First-principles data

Compound; System; Functional; Remark; CBM depth below vacuum [eV]
VSSe; sheet; BLYP; doubtful; 5.38
PbS; 2D sheet; DFT (PBE); -; 2.84
W₂MoS₅Se; 2D sheet; DFT-LDA; doubtful; 4.41
KI; 2D sheet, constrained to the TlI lattice; DFT-LDA; -; 1.87
W₃S₄Se₂; 2D sheet; DFT (PBEsol); doubtful; 3.41
Sn₃GeSSe₂Te; 2D sheet; r2SCAN meta-GGA; doubtful; 3.33
ZrSnS4; sheet, -1% biaxial strain in its plane; DFT (PBEsol); -; 6.42
SnSb2Te4; sheet; rev-vdW-DF2; -; 4.35
CoCl₂; 2D sheet, isotropic in-plane strain of +3.6%; r2SCAN meta-GGA; -; 5.43
TiS₂; 2D sheet; HSE06 hybrid DFT; -; 5.47
As₂S₃; 2D sheet; DFT (PBEsol); -; 3.80
GeSe; 2D sheet, isotropic in-plane strain of +1%; HSEsol; -; 3.35
MoTe2; sheet; HSE06 hybrid DFT; -; 3.51
Sn2PtS5Se; sheet; DFT (PBE); doubtful; 4.72
GeBi₂Te₄; 2D sheet; revPBE; doubtful; 4.25
BiInSe₃; 2D sheet, isotropic in-plane strain of +1.6%; r2SCAN meta-GGA; doubtful; 5.10
Mo₂SeS₃; 2D sheet, uniaxially strained by +1.6% along a shortest lattice vector; PW91; -; 4.12
WSeTe; 2D sheet, isotropic in-plane strain of -2.4%; DFT (PBEsol); -; 3.50
PtTe₂; 2D sheet, uniaxially strained by +2.25% along a shortest lattice vector; DFT (PBE); -; 4.09
CuI; sheet; PBEsol+D3(BJ); -; 2.55
BiInSeTe₂; 2D sheet; DFT-LDA; -; 5.18
Ga₆TeSe₂S₃; 2D sheet, ε_xx = +1.6%, other strain components zero, x ∥ shortest lattice vector; r2SCAN meta-GGA; doubtful; 4.08
HfZrS₄; 2D sheet, isotropic in-plane strain of +2%; DFT-LDA; -; 5.39
VReSe₄; 2D sheet; DFT (PBEsol); -; 4.05
InGaS2; sheet; PBE+D3(BJ); doubtful; 4.74
HfTiS₆; 2D sheet, isotropic in-plane strain of -1%; DFT (PBE); doubtful; 5.20
HfS₂; 2D sheet, constrained to the HfSe₂ lattice; DFT (PBE); -; 4.96
In₃Al₂GaSe₄Te₂; 2D sheet, uniaxially strained by +1.5% along a shortest lattice vector; DFT (PBEsol); -; 4.13
PbSe; sheet; HSE06 hybrid DFT; doubtful; 4.36
BiSbSe₃; 2D sheet, uniaxially strained by +2% along a shortest lattice vector; DFT-LDA; doubtful; 5.39
SnSSe; 2D sheet, isotropic in-plane strain of +1.2%; PBE+D3(BJ); doubtful; 5.11
Pt₂SSe₃; 2D sheet, isotropic in-plane strain of +2%; DFT (PBE); doubtful; 4.32